DFT results

At the r2SCAN+rVV10 with HSE06 band edges level, F-43m AlAs(100) on P4/nmm LaOCl(001) shows a valence offset (film less substrate) of 3.18 eV and a conduction offset (film less substrate) of -0.439 eV.

At the r2SCAN+rVV10 with HSE06 band edges level, a BN(0001) (P63/mmc)/CuInS2(101) (I-42d) heterostructure shows a valence offset (film less substrate) of -1.26 eV and a conduction offset (film less substrate) of 3.07 eV.

According to r2SCAN+rVV10 with HSE06 band edges, a SiS2(110) (Ibam)/KZnF3(100) (Pm-3m) heterostructure, lattice match 2 has a valence offset (film less substrate) of 0.188 eV and a conduction offset (film less substrate) of -2.31 eV.

According to r2SCAN+rVV10 with HSE06 band edges, Fm-3m SrO(100) on P-3m1 MgBe2N2(0001) has a valence offset (film less substrate) of -1.75 eV and a conduction offset (film less substrate) of -2.41 eV.